Calculated properties

At the r²SCAN level, TaNb3Zn12 (space group P-6m2) shows a density of states within about 0.4 eV of the Fermi level of 0.531 states/eV per atom.
At the r²SCAN+rVV10 level, W at the Ga position (W_Ga) in hexagonal Mn3Ga (1 out of 6) (remark: not the ground state; doubtful) shows a density of states within about 0.4 eV of the Fermi level of 0.714 states/eV per atom, a spin polarisation near the Fermi level of -40.48 %, a net spin moment of the cell of 60.98 μB and a largest spin moment on one atom of 3.611 μB.
At the HSE06 level, a neutral Rh vacancy (V_Rh) in LaRhGe2 (space group Cmcm) (32-atom supercell) shows a density of states within about 0.4 eV of the Fermi level of 0.404 states/eV per atom.
At the PBEsol level, Ir2RhSn4 (space group P1) shows a density of states within about 0.4 eV of the Fermi level of 0.551 states/eV per atom and an energy of mixing from Rh3Sn4 and Ir3Sn4 in the C2/m structure of -2.825 meV/atom.
According to r²SCAN, Ca2IrRhO6 (space group C2/m) (remark: doubtful) has a density of states within about 0.4 eV of the Fermi level of 0.555 states/eV per atom, a largest spin moment on one atom of 0.003 μB, an energy of mixing from CaIrO3 and CaRhO3 in the Cmcm structure of 0.353 meV/atom and a spin polarisation near the Fermi level of -35.20 %.
At the r²SCAN level, a neutral Ni vacancy (V_Ni) in NiCu7 (space group P2/m) (32-atom supercell) shows a density of states within about 0.4 eV of the Fermi level of 0.402 states/eV per atom.
At the PBEsol level, In at the Mg position (In_Mg) in Ca4MgAg (space group P4/mmm) (x_In = 25%) shows a density of states within about 0.4 eV of the Fermi level of 0.844 states/eV per atom.
At the r²SCAN+SOC level, PdAsO4 (space group I4_1md) shows a density of states within about 0.4 eV of the Fermi level of 0.326 states/eV per atom.
According to PBEsol, O at the N position (O_N) (next to 6 Ta) in Ta2Nb2CN3 (space group P-3m1) (x_O = 8.33%) has a density of states within about 0.4 eV of the Fermi level of 0.350 states/eV per atom.
At the r²SCAN+SOC level, Zr at the Ta position (Zr_Ta) in LiBa3Ta2O9 (space group P-3m1) (1 out of 6) shows a density of states within about 0.4 eV of the Fermi level of 0.689 states/eV per atom.
At the HSE06 level, K2Mo3As3 (space group P-6m2) shows a density of states within about 0.4 eV of the Fermi level of 0.316 states/eV per atom.
According to r²SCAN+SOC, a neutral Ga vacancy (12-fold site) in IrGa2 (space group P-62m) (27-atom cell) has a density of states within about 0.4 eV of the Fermi level of 0.305 states/eV per atom.
At the HSE06 level, neutral interstitial O (O_i) in Ca2Pt7GaP3 (space group I-4m2) (26-atom supercell) shows a density of states within about 0.4 eV of the Fermi level of 0.262 states/eV per atom.
At the r²SCAN level, Bi at the Ti position (Bi_Ti) in Ti2GeN (space group P6_3/mmc) (x_Bi = 6.25%) shows a density of states within about 0.4 eV of the Fermi level of 0.565 states/eV per atom.
At the r²SCAN level, a neutral Y vacancy (V_Y) (next to 3 As, 2 P and 1 S) in Y8As4P3S (space group R-3m) (32-atom supercell) shows a density of states within about 0.4 eV of the Fermi level of 0.201 states/eV per atom.
According to LDA, Mg substituting for Ir (site 1 of 2) in TaIr (space group Pmma) (1 in 12) has a density of states within about 0.4 eV of the Fermi level of 0.786 states/eV per atom.
According to HSE06, Ti3Ta2NbRu6 (space group P-3m1) has a density of states within about 0.4 eV of the Fermi level of 0.746 states/eV per atom.
At the PBEsol level, Zr13Re2Te12 (space group P1) (closely spaced impurity pair) shows a density of states within about 0.4 eV of the Fermi level of 0.589 states/eV per atom and an interaction energy of the pair (negative for attraction) of 1.157 eV.
According to optB88-vdW, a neutral Al vacancy (next to 8 Al, 2 Mo and 2 Ti) in TiWMoAl9 (space group Fmm2) (36-atom cell) has a density of states within about 0.4 eV of the Fermi level of 0.276 states/eV per atom.
At the PBEsol level, Lu at the Cr position (Lu_Cr) in MoSi2-type Cr2Al (1 out of 18) shows a density of states within about 0.4 eV of the Fermi level of 0.793 states/eV per atom.
At the r²SCAN level, a neutral As vacancy in Ca6NiAs2 (space group P-62m) (27-atom cell) shows a density of states within about 0.4 eV of the Fermi level of 0.468 states/eV per atom.
According to PBEsol, A15 Mo3Sn (space group Pm-3n) has a density of states within about 0.4 eV of the Fermi level of 0.569 states/eV per atom.
At the BEEF-vdW level, Y5PtS4 (space group I4/mmm) shows a density of states within about 0.4 eV of the Fermi level of 0.515 states/eV per atom.
At the PBEsol level, Ta at the Ca position (Ta_Ca) in CaPd2Ga3 (space group P6/mmm) (1 out of 6) shows a density of states within about 0.4 eV of the Fermi level of 0.375 states/eV per atom.